Simulation summary

amorphous InGaZnO4 (a-InGaZnO4), O atom (neighbours Ga at 1.83 Å (which has 4 O), Zn at 1.98 Å (4 O), Zn at 2.10 Å (4 O), In at 2.23 Å (6 O)), defect-free, melt-quenched sample 8, broadened by 1 eV, energy scale aligned to the experimental peak of ZnO by LAK with a full core hole on r2SCAN geometries (remark: such values missed their lab check; a learned potential made the glass) => O K-edge XANES onset energy at σ = 0.25 Mb 532.10 eV, O K-edge XAS centroid (528–548 eV) 538.71 eV, photon energy of the 1st of 3 absorption maxima at the oxygen K edge 533.9 eV, energy of the 2nd of 3 maxima in the oxygen K-edge X-ray absorption spectrum 537.8 eV, energy of the 3rd of 3 absorption maxima at the oxygen K edge 543.7 eV